Simulation summary

- Rb8Ba6Lu6PdTe7O42 in R-3: r²SCAN G 91 GPa, elastic modulus (E) 223 GPa
- Li₂RuTaO₆ in No. 7, bands: r2scan: constrained RPA (on r²SCAN's bands without spin) U_cRPA (frontier d bands) 2.0 eV, intra-atomic exchange parameter J_cRPA for the frontier d states 0.22 eV, U/W for the frontier d manifold in the constrained random-phase approximation 0.88, ion-to-ion electron-transfer cost over the orbitals' spread due to hopping 1.22
- InW₂N₅ in No. 66: r²SCAN cell volume per atom 20.8 Å³/atom
- V₂OCl₄ in No. 2: r²SCAN+U+rVV10 E_f -1.69 eV atom⁻¹
- PtS in No. 84: HSE06 net spin moment 0.00 μ_B/atom
- OsSbTe in P21/c: G0W0 with spin-orbit coupling calculated VBM–CBM gap 1.16 eV
- V5O6 in C2/m: r²SCAN E_f -2.46 eV atom⁻¹
- Y₆Fe₃Ni in No. 38: r²SCAN G 19 GPa, elastic modulus (E) 52 GPa
- 2H-Ge, (112̄0) face: r²SCAN surface energy 1.03 J m-2 [measured: Ge (Fd-3m): surface energy 1.06 J/m² ({111} implied)]
- Ca₂La₃Fe₂Nb₂P₂N₇ in No. 139: r²SCAN bulk modulus B 112 GPa
- Ca₂GaSnN₃ in No. 12: r²SCAN calculated density 4.66 g/cm^3, ΔE vs. competing phases 73 meV/atom, energy of cohesion 4.22 eV atom⁻¹
- Cs₂Hg₂TeS₂ in No. 38: r²SCAN+rVV10 E_f -0.73 eV atom⁻¹